Simulation summary

| crystal | symmetry | system | functional | remark | result |
|---|---|---|---|---|---|
| rhombohedral perovskite BiAlO3 | - | N at an interstitial site (N(i)) | r2SCAN, against HSE06's band edges | - | donor level below the CBM 2.31 eV; acceptor ionisation energy (EA − EV) 2.03 eV; deepest defect level measured from the nearest band edge 2.03 eV |
| Ta2W2O11 | R-3m | interstitial K | a hydrogen-like model (on r2SCAN+rVV10's band mass) | a hydrogen-like estimate | donor level below the CBM 0.02 eV; deepest defect level measured from the nearest band edge 0.02 eV |